## MnFeCo₂ (space group Fm3̄m)
r2SCAN results
largest atomic magnetic moment: 3.14 μB
μ_0M_s: 2.31 T
abs(P(EF)): 29 %
energy of the lowest non-ferromagnetic order relative to the ferromagnetic state: 243 meV per magnetic atom

## VFeSn (space group Cm)
r2SCAN results
largest atomic magnetic moment: 2.46 μB
μ_0M_s: 0.00 T
abs(P(EF)): 0.00 %

## Fe₅Ga₂Si (space group I4/mmm)
r2SCAN results
largest atomic magnetic moment: 2.62 μB
μ_0M_s: 0.00 T
abs(P(EF)): 0.00 %
energy of the lowest non-ferromagnetic order relative to the ferromagnetic state: -37 meV per magnetic atom

## CaLa₃Mg₅ (space group P6₃/mmc)
r2SCAN results
remark: the magnetic order is undecided
largest atomic magnetic moment: 0.18 μB
μ_0M_s: 0.06 T
abs(P(EF)): 14 %
energy of the lowest non-ferromagnetic order relative to the ferromagnetic state: 3 meV per magnetic atom

## Cu₂PdGeO₅ (space group P2/m)
r2SCAN results
largest atomic magnetic moment: 0.61 μB
energy of the lowest non-ferromagnetic order relative to the ferromagnetic state: -34 meV per magnetic atom

## Cr₅O₁₂ (space group R3̄c)
HSE06 results
largest atomic magnetic moment: 2.35 μB
μ_0M_s: 0.00 T
energy of the lowest non-ferromagnetic order relative to the ferromagnetic state: -18 meV per magnetic atom

## Co₃In₄Ga₃ (space group Im3̄m)
r2SCAN results
largest atomic magnetic moment: 1.35 μB
μ_0M_s: 0.00 T
abs(P(EF)): 0.00 %
energy of the lowest non-ferromagnetic order relative to the ferromagnetic state: -40 meV per magnetic atom

## Lu₂Ni₉Al (space group Cmmm)
r2SCAN results
largest atomic magnetic moment: 0.43 μB
μ_0M_s: 0.13 T
abs(P(EF)): 45 %
energy of the lowest non-ferromagnetic order relative to the ferromagnetic state: 12 meV per magnetic atom

## Sr₄CuO₅ (space group C2/m)
r2SCAN results
largest atomic magnetic moment: 0.52 μB
μ_0M_s: 0.00 T
energy of the lowest non-ferromagnetic order relative to the ferromagnetic state: -166 meV per magnetic atom

## BaCr₂Te₄ (space group P1̄)
r2SCAN results
remark: the magnetic order is undecided
largest atomic magnetic moment: 3.40 μB
μ_0M_s: 0.31 T
abs(P(EF)): 96 %
energy of the lowest non-ferromagnetic order relative to the ferromagnetic state: 0.0 meV per magnetic atom

## Zr₂Nb₆Mn₉Si₂ (space group P6̄m2)
r2SCAN results
remark: the magnetic order is undecided
largest atomic magnetic moment: 2.95 μB
μ_0M_s: 0.10 T
abs(P(EF)): 0.00 %

## LaCrMoN4 (space group Pnma)
r2SCAN results
largest atomic magnetic moment: 2.45 μB
μ_0M_s: 0.00 T
energy of the lowest non-ferromagnetic order relative to the ferromagnetic state: -3.4 meV per magnetic atom